[r2SCAN+SOC] WRh3Al2 (P4/mmm), (110) surface, 12.1 Å film: electron work function = 4.73 eV
[DFT (LDA)] (100)-oriented Mg5Zn4 surface (I4/mmm, no. 139), 4.4 Å film: electron work function = 3.70 eV
[r2SCAN+rVV10] NiSi (nickel monosilicide) (Pmmn, no. 59), (110) surface plane, 8.8 Å film: electron work function = 4.90 eV; vs lab value: NiSi (Pnma): work function = 4.82 eV
[DFT-PBEsol] Mg2ZnSi, (010) thin film, about 8 Å thick (on the ordered crystal's own axes): electron work function = 4.06 eV
[MS0] (100)-oriented TiRuSi surface (Pnma, no. 62), 12.1 Å film: electron work function = 4.61 eV
[DFT-HSE06] MgAg4Al2 (R-3m), (0001) surface, 6.9 Å film: electron work function = 3.61 eV
[r2SCAN+SOC] (100)-oriented ZrTaC2 surface (P4/nmm, no. 129), 4.8 Å film: electron work function = 3.61 eV
[vdW-DF3-opt2] Ta2W, (001) thin film, about 10 Å thick: electron work function = 4.28 eV
[DFT-r2SCAN] (101)-oriented Ti3Ru2Pt surface (P4/mmm, no. 123), 8.8 Å film: electron work function = 3.66 eV
[DFT-PBEsol] (10-10)-oriented CePd2In surface (P63/mmc, no. 194), 4.0 Å film: electron work function = 3.37 eV
[DFT (LDA)] TaSn2S4Se2 (C2/m, no. 12), atomically thin sheet, 2 layers: electron work function = 5.64 eV
[DFT-HSE06] (110)-oriented MnRhCoZn surface (F-43m, no. 216), 8.2 Å film (remark: doubtful): electron work function = 4.29 eV
[DFT-r2SCAN] (100)-oriented Y4CuIn surface (P21/m, no. 11), 10.4 Å film: electron work function = 3.21 eV
[HISS] (0001)-oriented Ta5Mo2 surface (R-3m, no. 166), 13.0 Å film: electron work function = 3.59 eV
[DFT-r2SCAN] (010)-oriented Zr2PtGe surface (P21/m, no. 11), 7.8 Å film: electron work function = 3.80 eV
[mBEEF] RuIr3 (P4/mmm), (110) surface, 5.7 Å film: electron work function = 5.41 eV
[HISS] HfZrCuSi4, (001) film, about 7 Å thick (on the ordered crystal's own axes), with Ag for the outermost Cu: electron work function = 4.34 eV
[DFT-HSE06] (110)-oriented LiScAuAl surface (F-43m, no. 216), 6.8 Å film: electron work function = 3.27 eV
[DFT-HSE06] (11-20)-oriented SrPtSb surface (P-6m2, no. 187), 9.0 Å film: electron work function = 3.90 eV
[MGGAC] (110)-oriented AgCuAl3 surface (I4mm, no. 107), 11.9 Å film: electron work function = 4.47 eV
[DFT-HSE06] Sc4IrCoNi2 (R-3m), (11-20) surface, 4.4 Å film: electron work function = 3.37 eV
[DFT-r2SCAN] Sc6BiSe3 (P21/m), (010) surface, 7.7 Å film: electron work function = 3.41 eV
[DFT-PBEsol] (110)-oriented La4YCu5 surface (P4/mmm, no. 123), 10.0 Å film: electron work function = 2.87 eV
[sX-LDA] (110)-oriented Sc2SbTe surface (P4/mmm, no. 123), 14.5 Å film: electron work function = 3.63 eV